Computed values

tetragonal Pt-Au compound Pt₅Au (space group P4/mmm) by HSE06 → volume 15.5 Å³/atom
tetragonal MgRh₂Si (magnesium rhodium silicide) (space group P4/mmm) by PBEsol → elastic Debye temperature 418.6 K